r2SCAN meta-GGA predicts that Sb2OS2 (Cmc21, No. 36) has a hole conductivity effective mass (directional harmonic mean) of 0.390 m_e and an optical transition energy (median) of 3.888 eV.

PBEsol+DMFT gives a neutral Ag vacancy in RuAg2Zn5 (Fmmm) (32-atom cell) a largest screened d-shell local moment in the paramagnetic phase of 0.125 μ_B and an instantaneous d-shell moment (maximum over sites) of 1.319 μ_B.

GGA-PBEsol predicts that the neutral V_Au defect in Pd5AuCu2 (I4/mmm, No. 139) (32-atom cell) has a N(E) within ~0.4 eV of E_F of 0.935 states/eV per atom.

HSE12 gives the (11-20) surface of Sr2Zn2GeSn (P-6m2) (8.9 Å film) a calculated bandgap energy of 0.80 eV.

r²SCAN+D3(BJ) predicts that the neutral V_Cu defect in a sheet of Cu2MoCl6 (36-atom cell) has a M_tot per cell of 7 μ_B and a largest on-site spin moment of 1.918 μ_B.

HSE06 hybrid DFT predicts that the neutral Cu_At defect in Sr2CuO2At (R-3m, No. 166) (42-atom cell, from the pure elements) has an E_form of 4.02 eV.

r2SCAN meta-GGA gives LiCrSe2 (R-3m) a CBM effective mass of 0.82 m_e.

DFT-LDA gives the Sb_Bi defect in rhombohedral BiAlO3 (12.5% Sb) a calculated largest E_g near the Fermi energy of 2.622 eV and a calculated energy of the lowest unoccupied state relative to the highest occupied state of 2.622 eV.

r2SCAN meta-GGA gives ZrTiNbN3 (I4mm) a lattice parameter a of 3.130 Å, a unit-cell parameter c of 13.35 Å, a crystal density of 6.955 g/cm3, a mean nearest-neighbour distance of 2.141 Å and a smallest interatomic separation of 2.103 Å.

r2SCAN meta-GGA gives MnRuNiGa (F-43m, No. 216) a N(E) within ~0.2 eV of E_F of 0.353 states/eV per atom, a mean carrier speed at the Fermi energy of 2.586 10⁵ m/s, a spin polarisation near the Fermi level of 68.50 % and a largest on-site spin moment of 3.531 μ_B.

SCAN+rVV10 predicts that the neutral Xe_i defect in Sc2ZrO (Cmmm, No. 65) (36-atom cell) has a N(E) within ~0.4 eV of E_F of 0.706 states/eV per atom.

r²SCAN+D4 predicts that Ag3Hg2In3Te4Se4 (P2) has an energy of mixing ΔE_mix (reference states: Ag3Hg2In3Te8 and Ag3Hg2In3Se8, both in space group P-4) of 11.52 meV per atom.

r²SCAN+D4 predicts that CuInSiTe4 (I-4, No. 82) has a calculated largest E_g near the Fermi energy of 1.291 eV and a calculated energy of the lowest unoccupied state relative to the highest occupied state of 1.291 eV.

HSE06 hybrid DFT predicts that ScPd2Ga (Fm-3m, No. 225) has a N(E) within ~0.2 eV of E_F of 0.386 states/eV per atom and a mean carrier speed at the Fermi energy of 8.001 10⁵ m/s.

GGA-PBEsol gives a (100)-oriented surface of WMoCr (P4/nmm, No. 129) (6.1 Å film) a surface energy γ of 3.70 J/m2.

DFT-LDA predicts that a (100)-oriented surface of HfPd4In3 (I4/mmm, No. 139) (11.6 Å film) (remark: doubtful: it includes the strain energy of another functional's geometry) has a surface energy γ of 1.42 J/m2.